Calculated properties

PBE+D3(BJ) gives copper(I) gallium oxide (#99) an electronic DOS in a window of about ±0.2 eV centered on the Fermi energy of 0.349 states/eV per atom and a ⟨v_F⟩ of 5.289 10⁵ m/s.
LDA predicts that ThAl (#63) has an electronic DOS in a window of about ±0.2 eV centered on the Fermi energy of 0.999 states/eV per atom and a ⟨v_F⟩ of 3.565 10⁵ m/s.